Calculated properties

ordered Mg₀.₂₅Cd₀.₇₅Te₀.₅Se₀.₅ in Cmm2 by DFT-PBEsol -> hole mass (harmonic mean over directions) 0.216 m_e, shear modulus (Hill average) 13.92 GPa, Young's modulus (Hill average) 37.81 GPa, highest zone-centre vibration of the computed cell 271.2 cm⁻¹, energy of mixing from MgCd3Te4 and MgCd3Se4 in the P-43m structure 13.72 meV/atom, Poisson's ratio (Hill average) 0.358
Li₂CdSiTeSe₃ in Cm by DFT-PBEsol -> hole mass (harmonic mean over directions) 0.906 m_e, shear modulus (Hill average) 13.67 GPa, Young's modulus (Hill average) 36.34 GPa, highest zone-centre vibration of the computed cell 425.8 cm⁻¹, energy of mixing from Li2CdSiSe4 and Li2CdSiTe4 in the I-42m structure 5.346 meV/atom, Poisson's ratio (Hill average) 0.329
BaAgBiS₃ in P2₁/m by optB88-vdW (remark: doubtful) -> hole mass (harmonic mean over directions) 1.409 m_e
Ga₅Sb₂AsSe₃ in Pmm2 by DFT-r2SCAN -> hole mass (harmonic mean over directions) 0.228 m_e, shear modulus (Hill average) 23.91 GPa, Young's modulus (Hill average) 59.88 GPa, energy of mixing from Ga5As3Se3 and Ga5Sb3Se3 in the Pmm2 structure 10.55 meV/atom, Poisson's ratio (Hill average) 0.252, longitudinal speed of sound in a polycrystal 3.771 km/s
TlInTiF6 in Cm by DFT-PBEsol -> hole mass (harmonic mean over directions) 1.858 m_e, shear modulus (Hill average) 6.84 GPa, Young's modulus (Hill average) 18.56 GPa, Poisson's ratio (Hill average) 0.357, longitudinal speed of sound in a polycrystal 2.366 km/s
ordered Rb₃Ta₀.₅Nb₀.₅Se₃Te in Cm by DFT-PBEsol -> hole mass (harmonic mean over directions) 1.142 m_e, energy of mixing from Rb3NbSe3Te and Rb3TaSe3Te in the Cmc21 structure 0.004 meV/atom
Fr₄HfTe₄ in I-42m by MS0 -> hole mass (harmonic mean over directions) 1.566 m_e
BeCu₂SnS₄ in C2 by DFT-PBEsol (remark: doubtful: it relaxed to a cell whose proportions differ from the given one's by over 8%) -> hole mass (harmonic mean over directions) 0.483 m_e, median energy of the optical transitions 3.888 eV
VFe₄AlSi₂ in R-3m by DFT-PBEsol (remark: doubtful: the gap is so narrow that the bands may be inverted) -> hole mass (harmonic mean over directions) 0.322 m_e
ordered In₀.₅Ga₀.₅S₀.₅Se₀.₅ in P3m1, ultrathin sheet, 1L nanosheet by r2SCAN+D3(BJ) -> hole mass (harmonic mean over directions) 0.304 m_e
ordered CdS₀.₇₅Te₀.₂₅ in Cm by DFT-PBEsol -> hole mass (harmonic mean over directions) 0.215 m_e
ordered YAgSTe₀.₅Se₀.₅ in P1 by MS0 -> hole mass (harmonic mean over directions) 0.464 m_e